{"formula": "1T-vanadium(IV) sulfide", "sg": "P-3m1", "case": "Fe on the vanadium site (Fe(V)), 25% Fe doping", "xc": "r2SCAN+rVV10", "remark": "doubtful", "density of states within about 0.4 eV of the Fermi level [states/eV per atom]": 0.345, "spin polarisation near the Fermi level [%]": 69.95, "net spin moment of the cell [μB]": 1.041, "largest spin moment on one atom [μB]": 1.224}